Hf(CH3O)(MeCp)2 adsorbed on Si-terminated HfSi(210) (axes b < c < a) by rev-vdW-DF2 (remark: this method missed its lab check) -> formation energy taking Hf(s), CH<sub>4</sub>(g), H<sub>2</sub>O(g) and H<sub>2</sub>(g) as the reference states 8.61 eV
monoclinic (P21/c) HfO<sub>2</sub> where Al occupies 6.25% of the cation sites and H occupies 3.12% of the anion sites, unstressed, disorder represented by a single Hf<sub>30</sub>Al<sub>2</sub>O<sub>62</sub>H<sub>2</sub> quasirandom cell by hybrid DFT (HSE06) (remark: not checked against measurements) -> calculated band-gap energy (counting any defect levels) 5.47 eV
a-In-Zn-O (cation ratio In:Zn = 2:1), O atom (bonded to 3 In and 1 Zn; 3.60 Å from the defect) at interstitial H (charge -1; as a hydroxyl; nearest metals Zn at 2.4 Å, Zn at 2.7 Å, Zn at 2.7 Å, In at 2.8 Å and In at 2.9 Å) by DFT (r2SCAN) (remark: not checked against measurements; a learned potential made the glass; it may ionize in a larger cell; metals trap two of the electrons, and in HSE06 such forms are almost never as stable as charge +1; includes a lasting rearrangement of the glass; without the cell's charged background, about 0.2 eV higher per unit of positive charge; with the core hole its sign may differ) -> initial-state O 1s core-level binding energy shift relative to the O average in the defect-free film 0.03 eV, initial-state O 1s core-level shift (CLS) from the same atom's binding energy in the pristine structure 0.07 eV
Si<sub>3</sub>N<sub>4</sub> on polar Al<sub>0.25</sub>Ga<sub>0.75</sub>N surfaces, Si atom (bonded to 3 N at 1.77 to 1.86 Å; 0.0 Å from the defect's centre; 5.2 Å into the amorphous Si3N4 from the interface at the N face (000-1) of Al0.25Ga0.75N) at a Si dangling bond (backed by three N) (charge -1; 5.2 Å into the amorphous Si3N4 from the interface at the N face (000-1) of Al0.25Ga0.75N) in a stack by HSE06 ΔSCF (remark: atoms' shifts narrowly missed their lab check; one small model of the interface; the frozen core made Si's shifts 12% too large in test molecules) -> Si 2p XPS peak shift toward higher binding energy from the average position inside the amorphous Si<sub>3</sub>N<sub>4</sub> before the defect is introduced -2.54 eV
gas-phase reaction Sc(OH)Cl<sub>2</sub> + H<sub>2</sub>O → Sc(OH)<sub>2</sub>Cl + HCl by collision-limit rate theory on PBE0-D3(BJ)//ωB97X-D3(BJ) (remark: the same calculation in ωB97M-V missed its lab check on rates; no saddle was found, and the real rate may be far lower; the pair may be trapped as a complex) -> upper limit to log₁₀ k at 100 °C (high-pressure limit, k in cm³ molecule⁻¹ s⁻¹) -14.9, upper limit to log₁₀ k at 200 °C (high-pressure limit, k in cm³ molecule⁻¹ s⁻¹) -13.6, upper limit to log₁₀ k at 300 °C (high-pressure limit, k in cm³ molecule⁻¹ s⁻¹) -12.8, upper limit to log₁₀ k at 400 °C (high-pressure limit, k in cm³ molecule⁻¹ s⁻¹) -12.1
GaSb (F-43m) with S on 6.25% of the Sb sites (1.1×10²¹ cm⁻³), periodic array of neutral dopants, at the undoped r2SCAN+rVV10 lattice, no spin-orbit coupling by LAK on r2SCAN geometries (remark: the same calculation in HSE06 missed its lab check; the band is ill-defined at some k-points; the Fermi level is uncertain; the sampled k-points may miss some valleys) -> Fermi level position with respect to the valence band edge (E<sub>F</sub> − E<sub>v</sub>) 1.197 eV, blue shift of the absorption edge 0.491 eV
the reaction (CH3)3CNH2* → CH3C(CH2)(CH3)NH2* + H* on Mo(110) precovered with 2.3 acac per nm², 1.75 nm² cell, acac: acetylacetonate by optB88-vdW//rev-vdW-DF2 (remark: the same calculation in rev-vdW-DF2 missed its lab check on clean surfaces' barriers; the layer has a lower arrangement that the search missed) -> activation energy (E<sub>a</sub>) relative to the adsorbed reactant state 0.85 eV
AlN(0001), with NH2 on three in four of the top Al atoms and NH3 on the rest, then modified (NH2 replaced by F: 1.0 per nm²), recoil ejection of F from the surface, F atom 0.80 Å below the topmost atom, with 1 F-Al bond to the surface, 9.106 eV recoil along the outward surface normal, 1.00 nm² cell, 0 K, single trajectory by r2SCAN molecular dynamics -> elevation of F relative to its starting height at an elapsed time of 47.51 fs 3.58 Å, elevation of F relative to its starting height at an elapsed time of 54.99 fs 4.02 Å
alpha-Ge, vacancy-Li pair (V<sub>Ge</sub>–Li<sub>i</sub>), spin-polarized, total moment 1 μB at charge state -2 and 0 μB at charge state -3 by DFT (r2SCAN) (remark: less sure for a partly filled level; depends on the cell's size; such energies were too low in their lab check) -> E<sub>opt</sub> (vertical), electron photoionization to the conduction band from charge -3 0.10 eV, vertical luminescence energy for valence-band hole capture, initial defect charge -3 0.35 eV, E<sub>abs</sub> for hole photoemission to the valence band from q = -2 (vertical) 0.42 eV
the Pd adatom on Si-terminated MnP-type PdSi(100), ideal cut by RPBE (remark: not checked against measurements; its lowest form is Pd on Si's site plus Si adatom; a lower form of the defect may exist; may not be converged with the cell's size; another, rearranged cut of this plane is lower; this ideal face wouldn't be stable in equilibrium) -> E<sub>f</sub>^eff at 300 °C (relative to stoichiometric bulk) 0.33 eV
N<sub>2</sub>H<sub>4</sub>* decomposition to 2 NH<sub>2</sub>* on the (10-15) surface of ruthenium already carrying 1.8 cyclopentadienyl (Cp) groups per square nanometer, surface cell area 1.69 nm² by rev-vdW-DF2 (remark: this method missed its lab check on clean surfaces' barriers) -> activation energy (E<sub>a</sub>) relative to the adsorbed reactant state 0.22 eV, reverse activation energy relative to the separately adsorbed products 2.59 eV
an extra Ru atom in amorphous CaMgSi2O6, charge +4, Fermi level at mid-gap, mean over cells' lowest sites by PBEsol on r2SCAN geometries (remark: not checked against measurements; a learned potential made the glass) -> solution energy relative to bulk Ru 6.07 eV, insertion energy relative to an isolated Ru atom -1.70 eV
rutile SnO<sub>2</sub>, Cr-on-Sn substitution (CrSn), charge +2, spin 1, about C2v symmetry, nucleus: Sn with 6 O at 2.02 to 2.24 Å, 3.58 Å from the atom with the most spin, mean of 2 alike by r2SCAN on HSE06 geometries (remark: the isotropic part lacks core polarization) -> a<sub>iso</sub>(¹¹⁹Sn) -27.5 MHz, ¹¹⁹Sn dipolar hyperfine coupling T (A∥ = a<sub>iso</sub> + 2T) -0.88 MHz
slab model of the antipolar orthorhombic Pbca Hf<sub>0.5</sub>Zr<sub>0.5</sub>O<sub>2</sub> (001) surface (free-standing, 6 cation layers), indices on a 10.0×5.2×5.1 Å cell, alternating Hf and Zr planes, no adsorbates, 2 Y substituting Hf plus 1 O vacancy per 53 Å² supercell, dopants in the mid-film layers by r2SCAN+rVV10 (remark: not checked against measurements; includes a rearrangement of a face) -> energy of solution of cubic bixbyite Y<sub>2</sub>O<sub>3</sub> with formation of monoclinic HfO<sub>2</sub> 0.344 eV per Y, magnitude of the doping-induced change in the vacuum-level step 0.50 eV
orthorhombic titanium silicide TiSi<sub>2</sub> (Fddd), random substitution of silicon by tin, c = 2.9/100 per lattice site, or 4% relative to Si sites only by DFT-PBEsol -> D<sub>calc</sub> 4.39 g/cc, volumetric strain with respect to the ideal crystal with an equal number of sites (error bar of at least 0.5 percentage points) 2.3 %
amorphous-phase In<sub>2</sub>O<sub>3</sub>, O atom (of a hydroxyl; neighbours In at 2.17 Å (which has 5 O), In at 2.33 Å (6 O), In at 2.43 Å (5 O); H at 0.995 Å; 1.0 Å from the defect) at interstitial H (charge -1; as a hydroxyl; nearest metals In at 2.5 Å, In at 2.6 Å, In at 2.8 Å, In at 2.8 Å and In at 3.0 Å) by r2SCAN ΔSCF (remark: a learned potential made the glass; it may ionize in a larger cell; metals trap two of the electrons, and in HSE06 such forms are almost never as stable as charge +1; includes a lasting rearrangement of the glass; without the cell's charged background, about 0.2 eV higher per unit of positive charge) -> O 1s BE shift vs. mean O BE of the defect-free film 1.00 eV